Formula, Symmetry, Method, Result
C12H14CuN4O5, C2, r²SCAN+rVV10 and HSE06, elastic stiffness constant C11 52.4 GPa; elastic stiffness constant C12 28.8 GPa; elastic stiffness constant C13 24.4 GPa; elastic stiffness constant C22 28.8 GPa; elastic stiffness constant C23 24.1 GPa; elastic stiffness constant C33 59.9 GPa
LaZn2PN4, "I-42m, No. 121", r2SCAN meta-GGA, elastic stiffness constant C11 316 GPa; elastic stiffness constant C12 122 GPa; elastic stiffness constant C13 134 GPa; elastic stiffness constant C33 164 GPa; elastic stiffness constant C44 104 GPa; elastic stiffness constant C66 94.1 GPa
magnesium indium hafnium oxide (MgIn2HfO6), "R3, No. 146", r2SCAN meta-GGA, elastic stiffness constant C15 -4.5 GPa
ordered InAs0.75P0.25, "Pmm2, No. 25", r²SCAN+rVV10 and r²SCAN, elastic stiffness constant C11 109 GPa; elastic stiffness constant C12 28.9 GPa; elastic stiffness constant C13 50.0 GPa; elastic stiffness constant C22 109 GPa; elastic stiffness constant C23 50.0 GPa; elastic stiffness constant C33 88.3 GPa
SrMgSF2, "P4mm, No. 99", r2SCAN meta-GGA, elastic stiffness constant C11 134 GPa; elastic stiffness constant C12 46.4 GPa; elastic stiffness constant C13 54.4 GPa; elastic stiffness constant C33 59.4 GPa; elastic stiffness constant C44 25.3 GPa; elastic stiffness constant C66 58.4 GPa
barium hafnium titanium oxide (Ba4Hf3TiO12), "Amm2, No. 38", r2SCAN meta-GGA, elastic stiffness constant C44 103 GPa; elastic stiffness constant C55 101 GPa; elastic stiffness constant C66 102 GPa
half-Heusler TiIrSb, "F-43m, No. 216", r2SCAN meta-GGA, elastic stiffness constant C11 258 GPa; elastic stiffness constant C12 129 GPa; elastic stiffness constant C44 76.2 GPa
yttrium bismuth oxide (YBiO3), "R3c, No. 161", r2SCAN meta-GGA, elastic stiffness constant C11 112 GPa; elastic stiffness constant C12 54.8 GPa; elastic stiffness constant C13 14.2 GPa; elastic stiffness constant C33 69.5 GPa; elastic stiffness constant C44 27.0 GPa; elastic stiffness constant C14 13.3 GPa